Computed values

rock-salt magnesium sulfide, (001) surface, slab thickness = 12.9 Å by PBEsol => E_vac − E_CBM 2.80 eV
aluminum nitride (AlN) (Fm-3m), (110) surface, slab thickness = 7.2 Å by PBEsol => surface formation energy 3.45 J/m2